First-principles data

r2SCAN+rVV10 gives RbScTe<sub>2</sub> in No. 166 (treated as non-magnetic) a computed smallest direct gap of 1.64 eV.
r²SCAN gives Sr2Cu2Ga in Immm a magnetic moment of 0.00 μB/atom.